Relaxed structures from a DFT study of Fe on In's site in InAl3As4 (P-43m)

They can include metastable forms and reference structures, such as a clean host or a free molecule. Learned potentials proposed many of the starting structures, and made any amorphous part.

A periodic cell (Al18As24FeIn5, net moment 5 μB), relaxed in HSE06:
48
Lattice="-5.7807 -5.7807 5.7807 -5.7807 5.7807 5.7807 -5.7807 0 -11.5614" pbc="T T T"
Al -8.65 0.009 -8.689
As -7.298 1.521 -7.28
Al -8.692 -2.91 -5.793
In -5.788 0 -5.779
Al -8.693 2.921 -5.782
As -10.139 -4.351 -4.361
As -7.299 -1.521 -4.283
As -10.053 1.51 -4.279
Al -11.57 -2.912 -2.916
Al -8.671 -0.003 -2.896
Al -2.866 0.005 -2.868
Al -11.557 2.922 -2.921
Al -5.778 2.887 -2.891
As -7.293 -4.283 -1.522
As -10.053 -1.526 -1.524
As -4.277 -1.501 -1.509
As -13.064 1.526 -1.531
As -7.284 1.498 -1.502
As -10.055 4.283 -1.51
As -15.917 -1.414 -1.424
Al -8.669 -2.901 -0.002
In -11.561 -0.002 -0.029
In -5.775 -0.001 0.019
Al -8.669 2.894 -0.002
As -1.426 -1.414 1.42
As -10.047 -4.284 1.515
As -13.061 -1.5 1.501
As -7.283 -1.524 1.517
As -10.056 1.498 1.495
As -4.277 1.525 1.525
As -7.283 4.285 1.502
Al -5.772 -2.914 2.91
Al -14.473 0.004 2.86
Al -8.668 -0.004 2.888
Al -11.563 2.887 2.884
Al -5.783 2.922 2.914
As -10.039 -1.522 4.276
As -4.263 -1.5 4.26
As -7.286 1.509 4.273
As -7.203 -4.352 4.359
Fe -5.78 -5.776 5.78
Al -8.648 -2.91 5.788
In -11.548 0 5.769
In -5.778 -0.001 5.776
Al -8.646 2.919 5.776
As -7.295 -1.497 7.294
As -10.042 1.52 7.276
Al -8.691 0.007 8.684

A periodic cell (Al18As24FeIn5, charge -1, net moment 4 μB), relaxed in HSE06:
48
Lattice="-5.7807 -5.7807 5.7807 -5.7807 5.7807 5.7807 -5.7807 0 -11.5614" pbc="T T T"
As -7.288 1.513 -7.298
Al -8.701 -2.912 -5.764
In -5.782 0.002 -5.796
Al -8.698 2.912 -5.815
As -10.118 -4.347 -4.355
As -7.286 -1.506 -4.282
As -10.055 1.512 -4.279
Al -11.542 -2.923 -2.934
Al -5.778 -2.883 -2.889
Al -8.673 0.002 -2.896
Al -2.86 0.029 -2.865
Al -11.591 2.921 -2.932
As -7.285 -4.278 -1.511
As -10.058 -1.515 -1.518
As -4.259 -1.506 -1.506
As -13.077 1.524 -1.521
As -7.28 1.502 -1.501
As -10.055 4.275 -1.523
As -15.896 -1.427 -1.434
Al -8.669 -2.89 -0.002
In -11.576 0.001 -0.022
In -5.76 0.001 0.013
Al -8.67 2.903 -0.002
As -1.444 -1.426 1.429
As -10.056 -4.279 1.504
As -13.078 -1.504 1.498
As -7.279 -1.513 1.511
As -10.059 1.502 1.496
As -4.263 1.524 1.515
As -7.283 4.275 1.516
Al -11.563 -2.883 2.882
Al -5.799 -2.924 2.928
Al -14.479 0.029 2.857
Al -8.666 0.002 2.89
Al -2.866 -0.02 2.866
Al -5.749 2.921 2.925
As -10.053 -1.507 4.275
As -4.27 -1.507 4.268
As -7.286 1.512 4.273
As -7.222 -4.348 4.351
Al -8.638 -2.911 5.759
In -11.556 0.002 5.786
In -5.779 -0.007 5.776
Al -8.642 2.912 5.811
As -7.288 -1.505 7.287
As -10.053 1.513 7.292
Al -8.694 -0.02 8.69
Fe -11.56 0 11.558

A periodic cell (Al18As24FeIn5, charge -2, net moment 3 μB), relaxed in HSE06:
48
Lattice="-5.7807 -5.7807 5.7807 -5.7807 5.7807 5.7807 -5.7807 0 -11.5614" pbc="T T T"
As -7.292 1.511 -7.304
In -5.784 0.003 -5.806
Al -8.716 2.926 -5.843
Al -8.725 -2.936 -5.747
As -10.158 -4.371 -4.377
As -7.29 -1.505 -4.289
As -10.055 1.52 -4.279
Al -11.529 -2.935 -2.948
Al -5.783 -2.873 -2.881
Al -8.676 0.006 -2.899
Al -11.619 2.925 -2.938
Al -2.838 0.053 -2.848
As -7.289 -4.279 -1.507
As -10.066 -1.506 -1.514
As -4.245 -1.509 -1.509
As -13.082 1.513 -1.514
As -7.28 1.511 -1.506
As -10.054 4.271 -1.531
Al -8.668 -2.876 -0.002
In -11.586 -0.001 -0.012
In -5.752 -0.001 0.001
Al -8.671 2.911 -0.001
As -10.051 -4.278 1.498
As -13.091 -1.509 1.504
As -7.271 -1.503 1.509
As -10.062 1.51 1.502
As -4.257 1.51 1.506
As -7.284 4.272 1.524
Al -2.845 -0.047 2.845
Al -14.501 0.052 2.839
Al -11.558 -2.875 2.876
Al -5.813 -2.937 2.941
Al -8.664 0.007 2.894
Al -5.721 2.924 2.93
As -10.05 -1.505 4.281
As -4.266 -1.509 4.266
As -7.284 1.52 4.274
As -7.185 -4.371 4.373
As -4.374 4.373 4.37
Al -8.615 -2.934 5.742
In -11.554 0.004 5.797
In -5.777 -0.01 5.776
Al -8.623 2.925 5.839
As -7.184 4.376 7.185
As -7.291 -1.506 7.287
As -10.047 1.51 7.299
Al -8.713 -0.047 8.711
Fe -11.559 0.001 11.556

A periodic cell (Al18As24FeIn5, charge +3, net moment 2 μB), relaxed in HSE06:
48
Lattice="-5.7807 -5.7807 5.7807 -5.7807 5.7807 5.7807 -5.7807 0 -11.5614" pbc="T T T"
As -7.305 1.525 -7.265
Al -8.661 -2.885 -5.841
In -5.792 -0.006 -5.768
Al -8.658 2.918 -5.729
As -10.094 -4.393 -4.383
As -13.066 -1.484 -4.272
As -7.307 -1.525 -4.295
As -10.039 1.507 -4.282
Al -11.616 -2.921 -2.916
Al -8.662 -0.03 -2.891
Al -2.918 -0.045 -2.893
Al -14.423 0.052 -2.901
Al -5.762 2.867 -2.873
Al -11.472 2.957 -2.934
As -13.025 1.575 -1.563
As -7.294 -4.284 -1.53
As -10.037 -1.567 -1.545
As -4.323 -1.495 -1.507
As -7.294 1.499 -1.498
As -10.046 4.309 -1.49
As -15.872 -1.375 -1.403
In -11.54 -0.016 -0.064
Al -8.668 -2.935 0
In -5.802 -0.014 0.049
Al -8.665 2.896 -0.006
As -1.48 -1.384 1.412
As -10.05 -4.284 1.521
As -7.29 -1.564 1.534
As -13.008 -1.492 1.496
As -10.034 1.503 1.496
As -7.291 4.319 1.482
As -4.315 1.575 1.56
Al -5.738 -2.928 2.911
Al -14.417 -0.054 2.885
Al -8.672 -0.04 2.883
Al -2.916 0.054 2.899
Al -11.584 2.865 2.864
Al -5.87 2.961 2.925
As -10.033 -1.528 4.285
As -4.277 -1.494 4.262
As -7.299 1.504 4.273
As -7.254 -4.394 4.391
Al -8.68 2.912 5.718
Fe -5.784 -5.772 5.782
Al -8.677 -2.885 5.833
In -11.539 -0.003 5.753
In -5.776 0.006 5.776
As -10.036 1.524 7.268

A periodic cell (Al18As24FeIn5, charge +2, net moment 3 μB), relaxed in HSE06:
48
Lattice="-5.7807 -5.7807 5.7807 -5.7807 5.7807 5.7807 -5.7807 0 -11.5614" pbc="T T T"
As -7.306 1.522 -7.257
Al -8.663 -2.906 -5.845
In -5.791 -0.011 -5.765
Al -8.667 2.938 -5.751
As -10.116 -4.373 -4.361
As -7.315 -1.534 -4.296
As -10.046 1.519 -4.298
Al -11.615 -2.922 -2.911
Al -2.913 -0.057 -2.886
Al -8.671 -0.01 -2.904
Al -11.494 2.949 -2.933
Al -5.773 2.874 -2.874
As -13.036 1.547 -1.573
As -7.298 -4.283 -1.532
As -10.048 -1.55 -1.547
As -4.329 -1.503 -1.506
As -7.283 1.481 -1.496
As -10.046 4.296 -1.488
As -15.874 -1.35 -1.419
In -11.54 0.004 -0.057
Al -8.672 -2.918 -0.002
In -5.793 -0.002 0.048
Al -8.664 2.874 -0.002
As -1.472 -1.348 1.424
As -10.046 -4.286 1.526
As -7.288 -1.552 1.541
As -13.012 -1.496 1.491
As -10.05 1.486 1.491
As -7.284 4.303 1.486
As -4.309 1.544 1.559
Al -5.731 -2.927 2.909
Al -14.426 -0.059 2.879
Al -8.666 -0.011 2.896
Al -2.914 0.045 2.914
Al -11.571 2.871 2.863
Al -5.83 2.951 2.925
As -10.027 -1.531 4.285
As -4.28 -1.497 4.273
As -7.287 1.521 4.286
As -7.242 -4.379 4.379
Al -8.67 2.937 5.734
Al -8.681 -2.901 5.837
In -11.544 -0.005 5.752
In -5.78 0.016 5.777
Fe -5.774 5.758 5.775
As -7.28 -1.493 7.28
As -10.032 1.523 7.259
Al -8.646 0.033 8.643

A periodic cell (Al18As24FeIn5, charge +1, net moment 4 μB), relaxed in DD-RSH-CAM:
48
Lattice="-5.7807 -5.7807 5.7807 -5.7807 5.7807 5.7807 -5.7807 0 -11.5614" pbc="T T T"
Al -8.65 -0.007 -8.685
As -7.298 1.524 -7.283
Al -8.684 -2.904 -5.793
In -5.784 -0.004 -5.776
Al -8.689 2.911 -5.781
As -10.125 -4.328 -4.351
As -7.297 -1.512 -4.283
As -10.053 1.515 -4.276
Al -11.572 -2.907 -2.911
Al -8.671 -0.013 -2.895
Al -2.87 -0.015 -2.871
Al -11.56 2.915 -2.916
Al -5.78 2.884 -2.891
As -7.3 -4.274 -1.527
As -10.054 -1.52 -1.52
As -4.278 -1.501 -1.506
As -13.07 1.528 -1.531
As -7.285 1.505 -1.502
As -10.057 4.283 -1.507
As -15.906 -1.425 -1.435
Al -8.669 -2.898 -0.002
In -11.561 -0.002 -0.029
In -5.771 -0.005 0.017
Al -8.67 2.89 -0.002
As -1.434 -1.42 1.427
As -10.04 -4.274 1.52
As -13.056 -1.499 1.496
As -7.282 -1.515 1.515
As -10.054 1.507 1.5
As -4.273 1.527 1.529
As -7.281 4.285 1.5
Al -5.769 -2.906 2.902
Al -14.471 -0.02 2.861
Al -8.67 -0.011 2.887
Al -11.562 2.888 2.883
Al -5.783 2.914 2.91
As -10.042 -1.517 4.274
As -4.265 -1.497 4.264
As -7.289 1.515 4.271
As -7.213 -4.327 4.35
Al -8.658 -2.902 5.793
In -11.551 -0.006 5.767
In -5.778 -0.003 5.775
Al -8.649 2.914 5.778
Fe -5.783 5.773 5.772
As -7.292 -1.493 7.291
As -10.042 1.524 7.276
Al -8.688 -0.006 8.682

A periodic cell (Al18As24FeIn5, net moment 5 μB), relaxed in DD-RSH-CAM:
48
Lattice="-5.7807 -5.7807 5.7807 -5.7807 5.7807 5.7807 -5.7807 0 -11.5614" pbc="T T T"
Al -8.655 0.008 -8.683
As -7.295 1.519 -7.282
Al -8.686 -2.904 -5.79
In -5.788 -0.001 -5.78
Al -8.687 2.915 -5.781
As -10.122 -4.336 -4.345
As -7.297 -1.519 -4.279
As -10.053 1.51 -4.278
Al -11.566 -2.906 -2.91
Al -8.67 -0.002 -2.894
Al -2.873 0.005 -2.874
Al -11.558 2.916 -2.915
Al -5.78 2.887 -2.891
As -7.29 -4.28 -1.519
As -10.049 -1.524 -1.522
As -4.276 -1.502 -1.51
As -13.065 1.524 -1.527
As -7.285 1.499 -1.501
As -10.053 4.281 -1.51
As -15.9 -1.431 -1.441
Al -8.669 -2.901 -0.002
In -11.561 -0.002 -0.028
In -5.775 -0.002 0.017
Al -8.669 2.894 -0.002
As -1.442 -1.43 1.435
As -10.05 -4.281 1.513
As -13.062 -1.5 1.502
As -7.287 -1.521 1.515
As -10.055 1.499 1.495
As -4.275 1.523 1.522
As -7.284 4.284 1.503
Al -5.775 -2.908 2.904
Al -14.467 0.005 2.867
Al -8.669 -0.002 2.887
Al -11.561 2.887 2.884
Al -5.783 2.916 2.908
As -7.22 -4.337 4.343
As -10.041 -1.52 4.272
As -4.265 -1.503 4.262
As -7.287 1.509 4.272
Fe -5.78 -5.776 5.779
Al -8.654 -2.904 5.786
In -11.549 -0.001 5.769
In -5.778 0 5.776
Al -8.653 2.914 5.776
As -7.293 -1.499 7.293
As -10.045 1.518 7.277
Al -8.685 0.008 8.678

A periodic cell (Al18As24FeIn5, charge -1, net moment 4 μB), relaxed in DD-RSH-CAM:
48
Lattice="-5.7807 -5.7807 5.7807 -5.7807 5.7807 5.7807 -5.7807 0 -11.5614" pbc="T T T"
As -7.283 1.509 -7.3
Al -8.693 -2.903 -5.762
In -5.778 0.001 -5.795
Al -8.689 2.903 -5.815
As -10.105 -4.313 -4.331
As -7.282 -1.501 -4.278
As -10.052 1.511 -4.278
Al -11.54 -2.906 -2.918
Al -5.777 -2.883 -2.89
Al -8.671 0.005 -2.894
Al -2.862 0.03 -2.867
Al -11.59 2.904 -2.916
As -7.286 -4.275 -1.511
As -10.052 -1.506 -1.509
As -4.258 -1.509 -1.509
As -13.081 1.514 -1.512
As -7.281 1.505 -1.501
As -10.053 4.273 -1.524
Al -8.669 -2.889 -0.002
In -11.575 0 -0.015
In -5.76 0 0.005
Al -8.67 2.903 -0.002
As -10.055 -4.276 1.505
As -13.08 -1.506 1.501
As -7.284 -1.503 1.502
As -10.058 1.505 1.496
As -4.259 1.514 1.506
As -7.285 4.274 1.517
Al -11.564 -2.883 2.883
Al -5.801 -2.907 2.911
Al -14.477 0.029 2.86
Al -8.669 0.004 2.888
Al -2.865 -0.023 2.866
Al -5.75 2.905 2.91
As -7.235 -4.314 4.326
As -10.056 -1.503 4.271
As -4.268 -1.507 4.266
As -7.288 1.512 4.272
As -4.324 4.317 4.325
Fe -5.779 -5.778 5.778
Al -8.646 -2.903 5.757
In -11.56 0.001 5.785
In -5.779 -0.005 5.776
Al -8.651 2.903 5.81
As -7.235 4.319 7.231
As -7.29 -1.505 7.288
As -10.058 1.508 7.294
Al -8.695 -0.023 8.69

A periodic cell (Al18As24FeIn5, charge -2, net moment 3 μB), relaxed in DD-RSH-CAM:
48
Lattice="-5.7807 -5.7807 5.7807 -5.7807 5.7807 5.7807 -5.7807 0 -11.5614" pbc="T T T"
As -7.289 1.509 -7.305
In -5.782 0.001 -5.807
Al -8.709 2.919 -5.843
Al -8.719 -2.929 -5.745
As -10.141 -4.356 -4.361
As -7.287 -1.502 -4.285
As -10.054 1.52 -4.277
Al -11.526 -2.928 -2.941
Al -5.781 -2.873 -2.881
Al -8.675 0.007 -2.898
Al -2.846 0.053 -2.855
Al -11.619 2.919 -2.932
As -7.286 -4.277 -1.504
As -10.063 -1.502 -1.511
As -4.243 -1.511 -1.512
As -13.084 1.51 -1.511
As -7.281 1.512 -1.505
As -10.051 4.269 -1.532
Al -8.668 -2.876 -0.002
In -11.586 -0.001 -0.009
In -5.752 -0.001 -0.002
Al -8.671 2.91 -0.001
As -10.055 -4.275 1.496
As -13.093 -1.511 1.506
As -7.274 -1.499 1.506
As -10.062 1.511 1.502
As -4.255 1.508 1.503
As -7.286 4.27 1.525
Al -14.494 0.052 2.846
Al -11.56 -2.875 2.876
Al -5.815 -2.93 2.934
Al -8.665 0.008 2.893
Al -2.851 -0.048 2.851
Al -5.721 2.917 2.924
As -10.053 -1.503 4.278
As -4.268 -1.511 4.268
As -7.285 1.521 4.273
As -7.201 -4.356 4.356
As -4.359 4.357 4.354
Al -8.621 -2.928 5.74
In -11.556 0.002 5.798
In -5.777 -0.007 5.776
Al -8.63 2.919 5.839
As -7.199 4.36 7.2
As -7.289 -1.508 7.285
As -10.05 1.508 7.301
Al -8.707 -0.048 8.705
Fe -11.559 0.001 11.556

A periodic cell (Al18As24FeIn5, charge -2, net moment 3 μB), relaxed in DD-RSH-CAM:
48
Lattice="-5.7807 -5.7807 5.7807 -5.7807 5.7807 5.7807 -5.7807 0 -11.5614" pbc="T T T"
As -7.288 1.509 -7.297
Al -8.684 -2.903 -5.761
In -5.78 0.009 -5.801
Al -8.687 2.918 -5.812
As -10.095 -4.318 -4.33
As -7.281 -1.499 -4.282
As -10.055 1.518 -4.283
Al -11.538 -2.908 -2.918
Al -8.679 0.013 -2.903
Al -2.862 0.035 -2.868
Al -11.585 2.922 -2.918
Al -5.781 2.88 -2.898
As -7.289 -4.278 -1.504
As -15.879 -1.452 -1.459
As -10.056 -1.506 -1.511
As -4.26 -1.511 -1.515
As -13.07 1.512 -1.518
As -7.289 1.507 -1.505
As -10.047 4.271 -1.52
Al -8.669 -2.899 0
In -11.575 0.006 -0.013
In -5.76 0.009 0
Al -8.671 2.883 0.001
As -10.056 -4.278 1.503
As -13.076 -1.508 1.506
As -7.279 -1.502 1.503
As -1.465 -1.451 1.455
As -10.059 1.507 1.505
As -4.268 1.512 1.512
As -7.287 4.274 1.512
Al -5.802 -2.911 2.909
Al -14.478 0.033 2.86
Al -8.66 0.015 2.896
Al -2.872 -0.038 2.873
Al -11.564 2.882 2.895
Al -5.755 2.92 2.909
As -7.243 -4.319 4.323
As -10.056 -1.502 4.272
As -4.271 -1.513 4.27
As -7.282 1.518 4.276
Al -8.655 -2.905 5.755
In -11.555 0.01 5.788
In -5.778 -0.019 5.777
Al -8.652 2.914 5.806
Fe -5.78 5.78 5.779
As -7.289 -1.51 7.285
As -10.05 1.507 7.291
Al -8.687 -0.039 8.686

A periodic cell (Al18As24FeIn5, charge +3, net moment 2 μB), relaxed in DD-RSH-CAM:
48
Lattice="-5.7807 -5.7807 5.7807 -5.7807 5.7807 5.7807 -5.7807 0 -11.5614" pbc="T T T"
As -7.307 1.52 -7.274
Al -8.669 -2.886 -5.823
In -11.555 0.004 -5.785
In -5.792 -0.009 -5.776
Al -8.662 2.915 -5.75
As -10.079 -4.362 -4.35
As -7.305 -1.523 -4.292
As -10.038 1.513 -4.282
Al -11.615 -2.92 -2.916
Al -14.424 0.03 -2.898
Al -8.661 -0.026 -2.895
Al -2.915 -0.023 -2.892
Al -11.483 2.947 -2.928
Al -5.762 2.877 -2.879
As -13.035 1.57 -1.554
As -7.291 -4.28 -1.524
As -10.032 -1.564 -1.545
As -4.305 -1.502 -1.512
As -7.297 1.511 -1.502
As -10.043 4.308 -1.499
As -15.857 -1.403 -1.429
In -11.548 -0.018 -0.053
Al -8.67 -2.937 0.002
In -5.801 -0.021 0.038
Al -8.662 2.908 -0.007
As -1.496 -1.417 1.442
As -10.058 -4.28 1.518
As -7.292 -1.562 1.533
As -13.026 -1.498 1.497
As -10.023 1.516 1.505
As -4.301 1.571 1.548
As -7.291 4.32 1.494
Al -5.747 -2.932 2.915
Al -14.421 -0.036 2.883
Al -8.67 -0.041 2.886
Al -2.916 0.032 2.896
Al -11.589 2.873 2.869
Al -5.853 2.953 2.918
As -10.037 -1.525 4.283
As -4.281 -1.5 4.266
As -7.296 1.509 4.27
As -7.271 -4.368 4.366
Al -8.676 2.906 5.732
Fe -5.783 -5.774 5.779
Al -8.668 -2.885 5.811
In -11.538 -0.002 5.758
As -7.285 -1.487 7.283
As -10.034 1.523 7.28

A periodic cell (Al18As24FeIn5, charge +2, net moment 3 μB), relaxed in DD-RSH-CAM with forces of up to 0.17 eV/Å left:
48
Lattice="-5.7807 -5.7807 5.7807 -5.7807 5.7807 5.7807 -5.7807 0 -11.5614" pbc="T T T"
Al -8.693 0.029 -8.646
As -7.303 1.531 -7.267
Al -8.681 -2.919 -5.817
In -5.795 -0.013 -5.775
Al -8.674 2.94 -5.77
Fe -11.552 5.769 -5.787
As -10.109 -4.361 -4.322
As -13.057 -1.503 -4.282
As -7.311 -1.534 -4.294
As -10.041 1.523 -4.295
Al -11.585 -2.921 -2.91
Al -8.67 -0.019 -2.905
Al -2.909 -0.04 -2.901
Al -11.499 2.937 -2.92
Al -5.777 2.885 -2.885
As -13.052 1.546 -1.563
As -7.291 -4.271 -1.518
As -10.051 -1.533 -1.537
As -4.311 -1.494 -1.513
As -7.289 1.495 -1.509
As -10.042 4.295 -1.491
As -15.88 -1.383 -1.449
Al -8.675 -2.908 -0.002
In -11.536 0.002 -0.041
In -5.792 -0.008 0.033
Al -8.662 2.88 -0.002
As -10.053 -4.277 1.516
As -13.035 -1.486 1.495
As -7.289 -1.54 1.537
As -1.482 -1.39 1.46
As -10.044 1.503 1.504
As -4.299 1.534 1.541
As -7.281 4.296 1.491
Al -5.752 -2.93 2.91
Al -14.43 -0.032 2.889
Al -8.669 -0.016 2.898
Al -11.566 2.878 2.874
Al -5.804 2.94 2.911
As -7.263 -4.367 4.341
As -10.031 -1.53 4.286
As -4.283 -1.506 4.275
As -7.284 1.528 4.276
Al -8.665 2.934 5.738
Al -8.667 -2.913 5.815
In -11.543 -0.006 5.76
In -5.781 0.008 5.778
As -10.029 1.53 7.269
Al -8.651 0.007 8.645
